With r2SCAN+rVV10, we obtain for trigonal Cu2ReCl6 (P-3, trigonal) a formation energy from the elements of -0.8 eV/atom.
With DFT (r2SCAN), we obtain for triclinic LiSc2Cr3O6(CO3)2 (P-1, triclinic) a mass density of 3.73 g/cm^3, an energy relative to competing phases of 37 meV/atom and a cohesive energy Ec of 5.95 eV/atom.
Calculations on monoclinic Te2Se4 (C2/m, monoclinic) with r2SCAN+rVV10 yield a formation energy from the elements of 0.0 eV/atom.
Calculations on monoclinic PtInSi2 (P2_1/m, monoclinic) with DFT (r2SCAN) yield a mass density of 8.01 g/cm^3, an energy relative to competing phases of 49 meV/atom, a cohesive energy Ec of 4.71 eV/atom and a N(EF) of 0.23 per eV per atom.
Calculations on CuMg17(CN2)18 (C2/m) with DFT (r2SCAN) yield a maximum local magnetic moment of 0.61 μ_B, a saturation magnetization of 0.01 T and a FM stabilisation energy against the most favourable competing order of 2 meV per magnetic atom.
With HSE06 fit to orders, Monte Carlo, we obtain for monoclinic BiRuO4 (C2/c, monoclinic) (transition: Néel) a Néel temperature from HSE06 energy mapping of 249 K.
Calculations on triclinic LaAu2InO4 (P-1, triclinic) with DFT (r2SCAN) yield a formation energy from the elements of -1.8 eV/atom.
Calculations on rhombohedral Ga2Ge7 (R-3m, rhombohedral) with PET-MAD, harmonic, on a structure that the potential relaxed and DFT didn't yield a MLIP-predicted lowest ω_opt(Γ) (< 0 if imaginary) of 27 1/cm, an ω_max(Γ) (MLIP, no LO-TO splitting) of 288 1/cm, a lowest phonon frequency at cell-doubling wavevectors from a machine-learning potential (negative if imaginary) of 14 1/cm, a wavenumber of the largest imaginary mode from a machine-learned force field (written as negative, 0 if absent) of 0 1/cm, a phonon ω_max (MLIP) of 288 1/cm and a first moment of the normalised phonon DOS from a machine-learned potential of 175 1/cm.
Calculations on Ti2MnGa (F-43m) (double counting: fixed, bands: pbesol, kelvin: 300) with PBEsol+DMFT at 300 K with a fixed double counting yield a smaller of the magnetic-ion shares of the valence and conduction band edge states in DMFT, taken as 0 when no gap exists or a wide band sets it of 0.00 %.
With r2SCAN+rVV10, we obtain for monoclinic Zr3P6O17F8 (P2_1/m, monoclinic) a formation energy from the elements of -3.0 eV/atom.
With DFT (r2SCAN), we obtain for orthorhombic Cs3Mn3GaAsF9 (C222, orthorhombic) a V/N of 17 Å^3/atom.
With hybrid DFT (HSE06), we obtain for Te2Br (C2/m) a computed direct band gap of 1.32 eV.
With DFT (r2SCAN), we obtain for orthorhombic TiSi2N4 (Pnma, orthorhombic) a formation energy from the elements of -1.3 eV/atom.
With DFT (r2SCAN), we obtain for Ga8C (C2) a V/N of 18 Å^3/atom.
With hybrid DFT (HSE06), we obtain for orthorhombic Na2CdTe2 (Ibam, orthorhombic) a computed direct band gap of 2.23 eV.
Calculations on orthorhombic FeInO3 (Pnma, orthorhombic) with hybrid DFT (HSE06) yield a computed direct band gap of 3.44 eV and a computed band gap including spin-orbit coupling of 2.98 eV.
With DFT (r2SCAN), we obtain for ScSbO4 (Cmmm) a formation energy from the elements of -2.6 eV/atom.
Calculations on orthorhombic InZr2TiN5 (Pmn2_1, orthorhombic) with DFT (r2SCAN) yield a V/N of 13 Å^3/atom.
Calculations on NiGaO3 (Ibca) with r2SCAN+U yield a V/N of 10 Å^3/atom.
Calculations on rhombohedral TiMnCo4Ge2 (R-3m, rhombohedral) with DFT (r2SCAN) yield a shear modulus of elasticity of 102 GPa and a tensile modulus of 262 GPa.
Calculations on hexagonal NiGa3O3 (P6_3/m, hexagonal) with DFT (r2SCAN) yield a computed direct band gap of 0.21 eV.
With DFT (r2SCAN), we obtain for tetragonal Ga5Ge2 (P4/mmm, tetragonal) a mass density of 6.22 g/cm^3, an energy relative to competing phases of 196 meV/atom, a cohesive energy Ec of 2.94 eV/atom and a N(EF) of 0.39 per eV per atom.
Calculations on orthorhombic La2CuFeO6 (Pmn2_1, orthorhombic) with r2SCAN+U yield a shear modulus of elasticity of 80 GPa and a tensile modulus of 206 GPa.
With r2SCAN+rVV10, we obtain for K3TiMn2As3S (Cm) a maximum local magnetic moment of 4.12 μ_B, a saturation magnetization of 0.00 T and a FM stabilisation energy against the most favourable competing order of -64 meV per magnetic atom.